Simulation summary

DFT (r2SCAN) gives intermetallic Zr₂RhCd (Fm3̄m) a formation enthalpy of -0.3 eV per atom.
r2SCAN+U gives Mn₂VSbO₆ (R3̄) a formation enthalpy of -2.0 eV per atom.